Th2PON (space group P3m1)
functional: r2SCAN
isochoric specific heat capacity (298 K): 0.205 J/g·K

spinel CuAl5S8
functional: r2SCAN
isochoric specific heat capacity (298 K): 0.656 J/g·K

CaP2N4 (space group Cc)
functional: r2SCAN
isochoric specific heat capacity (298 K): 0.648 J/g·K

SrMg2(PO4)2 (space group P-3)
functional: r2SCAN
isochoric specific heat capacity (298 K): 0.659 J/g·K